Relaxed structures from a DFT study of Si(CH3)3 adsorbed on Al/Cu-terminated θ-CuAl2(101)

They can include metastable forms and reference structures, such as a clean host or a free molecule. Learned potentials proposed many of the starting structures, and made any amorphous part.

A slab (Al48C3Cu24H9Si), relaxed in rev-vdW-DF2 with the first 30 atoms held:
85
Lattice="12.0884 0 0 -3.0221 11.6434 0 0 0 25" pbc="T T F"
Al 3.979 2.763 6
Al 10.023 2.763 6
Al 0.957 6.644 6
Al 7.001 6.644 6
Al -2.065 10.525 6
Al 3.979 10.525 6
Cu 0 1.254 6.348
Cu 6.044 1.254 6.348
Cu 3.022 5.135 6.348
Cu 9.066 5.135 6.348
Cu 0 9.016 6.348
Cu 6.044 9.016 6.348
Al 0.957 3.626 6.696
Al 7.001 3.626 6.696
Al 3.979 7.507 6.696
Al 10.023 7.507 6.696
Al 0.957 11.388 6.696
Al 7.001 11.388 6.696
Al 2.065 1.235 7.896
Al 8.11 1.235 7.896
Al -0.957 5.116 7.896
Al 5.088 5.116 7.896
Al 2.065 8.997 7.896
Al 8.11 8.997 7.896
Cu 3.022 3.607 8.244
Cu 9.066 3.607 8.244
Cu 0 7.488 8.244
Cu 6.044 7.488 8.244
Cu 3.022 11.369 8.244
Cu 9.066 11.369 8.244
Al 5.072 2.08 8.59
Al 11.126 2.085 8.594
Al 2.043 5.963 8.585
Al 8.099 5.959 8.604
Al 5.075 9.845 8.595
Al -0.968 9.855 8.587
Al 10.038 7.473 9.726
Al 0.955 3.587 9.794
Al 7.011 3.558 9.759
Al 3.99 7.443 9.76
Al 0.971 11.328 9.764
Al 7.019 11.324 9.764
Cu 3.008 2.042 10.142
Cu 9.054 2.034 10.146
Cu -0.018 5.919 10.14
Cu 6.033 5.919 10.147
Cu 3.011 9.799 10.148
Cu 9.055 9.802 10.148
Al 0.973 0.483 10.493
Al 7.013 0.483 10.508
Al 4.003 4.362 10.504
Al 10.049 4.355 10.484
Al 0.956 8.249 10.516
Al 7.019 8.247 10.502
Al 5.043 1.988 11.649
Al 11.102 2 11.622
Al 2.042 5.878 11.594
Al 8.06 5.86 11.666
Al 5.048 9.748 11.651
Al -1.005 9.755 11.653
Cu 3.047 0.418 12.036
Cu 9.102 0.421 12.037
Cu 6.069 4.298 12.038
Cu 3.045 8.181 12.039
Cu 9.091 8.178 12.028
Cu 0.019 4.363 12.168
Al -1.379 6.379 12.248
Al 1.656 2.493 12.31
Al 7.7 2.498 12.343
Al 4.695 6.394 12.349
Al 1.658 10.264 12.347
Al 7.703 10.256 12.351
Si -0.362 5.097 14.506
H 0.268 7.545 14.734
H 9.315 4.474 14.847
H 2.131 4.996 14.891
H 10.361 3.039 14.951
H -1.481 7.347 15.014
H 1.388 3.398 15.152
C 10.285 4.105 15.216
C -0.496 6.882 15.172
C 1.248 4.479 15.297
H 10.284 4.186 16.317
H -0.314 6.838 16.261
H 1.199 4.684 16.381

A slab (Al48C3Cu24H9Si), relaxed in rev-vdW-DF2 with the first 30 atoms held:
85
Lattice="12.0884 0 0 -3.0221 11.6434 0 0 0 25" pbc="T T F"
Al 3.979 2.763 6
Al 10.023 2.763 6
Al 0.957 6.644 6
Al 7.001 6.644 6
Al -2.065 10.525 6
Al 3.979 10.525 6
Cu 0 1.254 6.348
Cu 6.044 1.254 6.348
Cu 3.022 5.135 6.348
Cu 9.066 5.135 6.348
Cu 0 9.016 6.348
Cu 6.044 9.016 6.348
Al 0.957 3.626 6.696
Al 7.001 3.626 6.696
Al 3.979 7.507 6.696
Al 10.023 7.507 6.696
Al 0.957 11.388 6.696
Al 7.001 11.388 6.696
Al 2.065 1.235 7.896
Al 8.11 1.235 7.896
Al -0.957 5.116 7.896
Al 5.088 5.116 7.896
Al 2.065 8.997 7.896
Al 8.11 8.997 7.896
Cu 3.022 3.607 8.244
Cu 9.066 3.607 8.244
Cu 0 7.488 8.244
Cu 6.044 7.488 8.244
Cu 3.022 11.369 8.244
Cu 9.066 11.369 8.244
Al 5.088 2.089 8.616
Al 11.102 2.077 8.589
Al 2.046 5.957 8.59
Al 8.1 5.967 8.591
Al -0.978 9.841 8.591
Al 5.064 9.834 8.582
Al 7.016 11.313 9.729
Al 0.966 3.56 9.752
Al 7.027 3.594 9.759
Al 3.983 7.444 9.754
Al 10.041 7.447 9.764
Al 0.964 11.321 9.76
Cu 3.007 2.037 10.143
Cu -0.019 5.915 10.146
Cu 6.023 5.936 10.13
Cu 3 9.795 10.145
Cu 9.054 9.799 10.149
Cu 9.042 2.038 10.163
Al 0.985 0.474 10.501
Al 7.01 0.466 10.5
Al 3.966 4.39 10.486
Al 10.021 4.363 10.518
Al 0.955 8.247 10.507
Al 7.024 8.25 10.492
Al 11.114 1.981 11.588
Al 8.053 5.877 11.638
Al 5.048 9.718 11.621
Al 5.021 2.003 11.655
Al 2.011 5.874 11.652
Al -1.004 9.751 11.654
Cu 3.047 0.419 12.038
Cu 9.113 0.372 11.993
Cu 0.022 4.293 12.032
Cu 6.024 4.321 11.989
Cu 3.034 8.18 12.033
Cu 9.096 8.17 12.037
Al 1.668 2.509 12.343
Al 7.675 2.507 12.274
Al -1.365 6.374 12.347
Al 4.676 6.398 12.344
Al 1.649 10.26 12.343
Al 7.717 10.237 12.351
Si 8.118 2.019 14.714
H 4.784 11.175 14.85
H 6.237 0.37 14.909
H 10.466 1.132 14.859
H 10.46 2.913 14.851
C 7.283 0.413 15.249
C 9.933 2.022 15.227
H 6.196 3.513 15.34
H 7.722 4.426 15.315
C 7.266 3.463 15.591
H 9.997 2.031 16.328
H 7.284 0.347 16.351
H 7.362 3.337 16.683

A slab (Al48C3Cu24H9Si), relaxed in rev-vdW-DF2 with the first 30 atoms held:
85
Lattice="12.0884 0 0 -3.0221 11.6434 0 0 0 25" pbc="T T F"
Al 3.979 2.763 6
Al 10.023 2.763 6
Al 0.957 6.644 6
Al 7.001 6.644 6
Al -2.065 10.525 6
Al 3.979 10.525 6
Cu 0 1.254 6.348
Cu 6.044 1.254 6.348
Cu 3.022 5.135 6.348
Cu 9.066 5.135 6.348
Cu 0 9.016 6.348
Cu 6.044 9.016 6.348
Al 0.957 3.626 6.696
Al 7.001 3.626 6.696
Al 3.979 7.507 6.696
Al 10.023 7.507 6.696
Al 0.957 11.388 6.696
Al 7.001 11.388 6.696
Al 2.065 1.235 7.896
Al 8.11 1.235 7.896
Al -0.957 5.116 7.896
Al 5.088 5.116 7.896
Al 2.065 8.997 7.896
Al 8.11 8.997 7.896
Cu 3.022 3.607 8.244
Cu 9.066 3.607 8.244
Cu 0 7.488 8.244
Cu 6.044 7.488 8.244
Cu 3.022 11.369 8.244
Cu 9.066 11.369 8.244
Al 5.071 2.08 8.59
Al 11.126 2.086 8.594
Al 2.043 5.962 8.585
Al 8.1 5.959 8.604
Al 5.075 9.845 8.594
Al -0.968 9.855 8.587
Al 10.039 7.473 9.727
Al 0.955 3.587 9.795
Al 7.011 3.558 9.759
Al 3.99 7.443 9.759
Al 0.971 11.327 9.764
Al 7.019 11.324 9.764
Cu 3.007 2.042 10.143
Cu 9.053 2.034 10.146
Cu -0.019 5.919 10.141
Cu 6.033 5.919 10.147
Cu 3.01 9.799 10.148
Cu 9.055 9.802 10.148
Al 0.974 0.483 10.493
Al 7.013 0.482 10.508
Al 4.003 4.362 10.505
Al 10.049 4.355 10.484
Al 0.956 8.25 10.515
Al 7.019 8.246 10.502
Al 5.043 1.987 11.649
Al 11.102 1.999 11.618
Al 2.043 5.879 11.591
Al 8.06 5.86 11.668
Al 5.048 9.747 11.65
Al -1.006 9.754 11.654
Cu 3.047 0.418 12.037
Cu 9.101 0.42 12.036
Cu 6.07 4.298 12.038
Cu 3.045 8.181 12.038
Cu 9.091 8.178 12.027
Cu 0.018 4.362 12.166
Al 1.654 2.491 12.313
Al 7.699 2.497 12.342
Al -1.379 6.378 12.251
Al 4.696 6.395 12.348
Al 1.658 10.263 12.348
Al 7.703 10.255 12.351
Si -0.374 5.084 14.507
H 9.362 4.271 14.835
H 0.065 7.57 14.797
H 10.515 2.921 14.943
H 2.123 5.182 14.866
H -1.667 7.232 15.045
H 1.515 3.528 15.125
C 10.355 3.977 15.209
C -0.652 6.84 15.207
C 1.289 4.594 15.278
H 10.342 4.058 16.309
H -0.48 6.782 16.297
H 1.236 4.789 16.364

A slab (Al48C3Cu24H9Si), relaxed in rev-vdW-DF2 with the first 30 atoms held:
85
Lattice="12.0884 0 0 -3.0221 11.6434 0 0 0 25" pbc="T T F"
Al 3.979 2.763 6
Al 10.023 2.763 6
Al 0.957 6.644 6
Al 7.001 6.644 6
Al -2.065 10.525 6
Al 3.979 10.525 6
Cu 0 1.254 6.348
Cu 6.044 1.254 6.348
Cu 3.022 5.135 6.348
Cu 9.066 5.135 6.348
Cu 0 9.016 6.348
Cu 6.044 9.016 6.348
Al 0.957 3.626 6.696
Al 7.001 3.626 6.696
Al 3.979 7.507 6.696
Al 10.023 7.507 6.696
Al 0.957 11.388 6.696
Al 7.001 11.388 6.696
Al 2.065 1.235 7.896
Al 8.11 1.235 7.896
Al -0.957 5.116 7.896
Al 5.088 5.116 7.896
Al 2.065 8.997 7.896
Al 8.11 8.997 7.896
Cu 3.022 3.607 8.244
Cu 9.066 3.607 8.244
Cu 0 7.488 8.244
Cu 6.044 7.488 8.244
Cu 3.022 11.369 8.244
Cu 9.066 11.369 8.244
Al 5.068 2.076 8.591
Al 11.122 2.086 8.591
Al 2.044 5.96 8.592
Al 8.086 5.953 8.582
Al -0.988 9.839 8.59
Al 5.088 9.851 8.616
Al 10.037 7.433 9.73
Al 0.975 3.566 9.764
Al 7.005 3.563 9.755
Al 3.986 7.44 9.76
Al 0.966 11.322 9.752
Al 7.028 11.356 9.759
Cu 3.003 2.034 10.146
Cu 9.046 2.054 10.13
Cu -0.013 5.919 10.149
Cu 6.022 5.913 10.145
Cu 3.007 9.799 10.143
Cu 9.04 9.801 10.165
Al 0.954 0.482 10.519
Al 6.99 0.507 10.486
Al 3.978 4.366 10.507
Al 10.048 4.368 10.492
Al 0.983 8.237 10.501
Al 7.01 8.227 10.498
Al 11.076 1.995 11.641
Al 8.072 5.837 11.617
Al -0.976 9.744 11.59
Al 5.034 1.992 11.652
Al 2.017 5.869 11.654
Al 5.018 9.762 11.655
Cu 3.044 0.413 12.031
Cu 9.049 0.439 11.991
Cu 0.03 4.289 12.037
Cu 6.058 4.299 12.033
Cu 9.113 8.137 11.996
Cu 3.045 8.181 12.038
Al 1.658 2.494 12.346
Al 7.699 2.516 12.344
Al 4.67 6.378 12.342
Al 1.667 10.27 12.343
Al 7.664 10.259 12.277
Al -1.347 6.359 12.35
Si 8.113 9.718 14.708
H 8.09 7.207 14.832
H -1.542 9.103 14.846
H 6.434 7.861 14.863
H -1.748 10.871 14.861
C 7.463 8.022 15.222
C -2.172 9.922 15.225
H 6.026 10.965 15.345
H 10.457 0.406 15.355
C 7.093 11.034 15.606
H 7.451 7.954 16.324
H -2.109 9.923 16.326
H 7.194 10.894 16.696

A slab (Al48C3Cu24H9Si), relaxed in rev-vdW-DF2 with the first 30 atoms held:
85
Lattice="12.0884 0 0 -3.0221 11.6434 0 0 0 25" pbc="T T F"
Al 3.979 2.763 6
Al 10.023 2.763 6
Al 0.957 6.644 6
Al 7.001 6.644 6
Al -2.065 10.525 6
Al 3.979 10.525 6
Cu 0 1.254 6.348
Cu 6.044 1.254 6.348
Cu 3.022 5.135 6.348
Cu 9.066 5.135 6.348
Cu 0 9.016 6.348
Cu 6.044 9.016 6.348
Al 0.957 3.626 6.696
Al 7.001 3.626 6.696
Al 3.979 7.507 6.696
Al 10.023 7.507 6.696
Al 0.957 11.388 6.696
Al 7.001 11.388 6.696
Al 2.065 1.235 7.896
Al 8.11 1.235 7.896
Al -0.957 5.116 7.896
Al 5.088 5.116 7.896
Al 2.065 8.997 7.896
Al 8.11 8.997 7.896
Cu 3.022 3.607 8.244
Cu 9.066 3.607 8.244
Cu 0 7.488 8.244
Cu 6.044 7.488 8.244
Cu 3.022 11.369 8.244
Cu 9.066 11.369 8.244
Al 5.078 2.078 8.605
Al 11.109 2.081 8.585
Al 2.053 5.963 8.594
Al 8.099 5.973 8.587
Al -0.973 9.842 8.59
Al 5.082 9.848 8.594
Al 7.017 3.591 9.728
Al 0.968 3.562 9.759
Al 3.997 7.443 9.763
Al 10.038 7.446 9.765
Al 0.966 11.32 9.759
Al 7 11.349 9.795
Cu 3.011 2.038 10.147
Cu 9.047 2.038 10.141
Cu -0.012 5.918 10.148
Cu 6.033 5.921 10.147
Cu 3.009 9.796 10.146
Cu 9.051 9.805 10.143
Al 0.982 0.48 10.505
Al 7.026 0.474 10.484
Al 3.997 4.365 10.501
Al 10.022 4.369 10.515
Al 0.969 8.244 10.508
Al 7.019 8.245 10.493
Al 11.109 1.997 11.589
Al -1.001 9.75 11.649
Al 5.058 9.76 11.616
Al 5.038 1.979 11.669
Al 2.026 5.866 11.65
Al 8.06 5.873 11.654
Cu 3.048 0.417 12.038
Cu 0.023 4.299 12.038
Cu 6.07 4.297 12.027
Cu 3.057 8.182 12.035
Cu 9.091 8.18 12.037
Cu 9.082 0.48 12.165
Al 1.674 2.514 12.348
Al 7.688 2.497 12.254
Al -1.366 6.38 12.349
Al 1.655 10.258 12.343
Al 7.698 10.254 12.314
Al 4.681 6.374 12.351
Si 8.681 1.196 14.507
H 6.354 0.314 14.838
H 9.044 3.692 14.835
H 11.175 1.372 14.86
H 4.522 10.639 14.942
H 7.32 3.3 15.058
H 7.598 11.343 15.115
C 7.357 0.047 15.209
C 8.344 2.935 15.225
C 10.36 0.757 15.272
H 7.345 0.127 16.309
H 8.505 2.864 16.316
H 10.304 0.947 16.358
